optB88-vdW//rev-vdW-DF2 gives NH3* → NH2* + H* on Rh(111) precovered with 7.0 Cl/nm² (slab cell with a surface area of 1.01 nm²) (remark: not checked against measurements) a surface reaction energy ΔE, each adsorbate in its own cell of 1.07 eV.

ωB97M-V//r2SCAN+rVV10 predicts that the etch step (*Si)3SiH + H2O2(g) → (*Si)3Si(OH) + H2O(g) (H2O2 replacing H) on Si(111) with one H bonded to every outermost Si atom (1.15 nm² slab cell) (remark: not checked against measurements) has an E_rxn, isolated reactants to isolated products of -4.27 eV.

r2SCAN+rVV10//rev-vdW-DF2 predicts that the reaction cyclo[CH2CH2CH2CHCH]* → cyclo[CH2CH2CHCHCH]* + H* on Mo(110) (remark: not checked against measurements) has a surface reaction energy ΔE, each adsorbate in its own cell of -0.32 eV.

rev-vdW-DF2 gives cyclo[C(CH2CH3)CH2CH2CH2CH2CH]* → cyclo[C(CH2CH3)CH2CH2CH2CHCH]* + H* on Ru(10-15) (remark: not checked against measurements) a surface reaction energy ΔE, each adsorbate in its own cell of -0.66 eV.

optB88-vdW//rev-vdW-DF2 gives the reaction HI* → H* + I* on W(110) (remark: not checked against measurements) a surface reaction energy ΔE, each adsorbate in its own cell of -2.37 eV.

optB88-vdW//r2SCAN+rVV10 gives the reaction Hf(OtBu)4 → Hf(OtBu)3* + OtBu* (Hf(OtBu)4 = tetrakis(tert-butoxo)hafnium) at a full inhibitor layer of 3-hexyne (bound by hexyne → C6H9* + ½ H2; 2.7 per nm²) on pristine Cu(111) (in-plane cell area 1.48 nm²) (remark: not checked against measurements) a reaction energy before product desorption, relative to the separated reactants of 2.49 eV.

RPBE//rev-vdW-DF2 gives the Mo(CO)_ads → Mo_ads + CO_ads step on Si-terminated MoSi2(112) with the tetragonal structure (remark: this method puts whole depositions too far uphill) a surface reaction energy ΔE, each adsorbate in its own cell of 1.33 eV.

optB88-vdW//rev-vdW-DF2 predicts that the reaction Ir(acac)* → Ir(CH3C(O)CC(CH3)O)* + H* on Ir(111) (acac: acetylacetonate) (remark: this method puts whole depositions too far uphill) has a surface reaction energy ΔE, each adsorbate in its own cell of -0.10 eV.